HSE gives CaMg$_2$As$_2$ (calcium magnesium arsenide) (space group #164) a calculated least direct gap of 2.46 eV.
r²SCAN predicts that phi-Mn$_3$Al$_{10}$ has a largest atomic moment of 2.35 μB, a magnetisation of 0.00 T, a size of the spin polarisation at Fermi level of 0.00 % and a lead of parallel spins over the best other order of -35 meV per magnetic atom.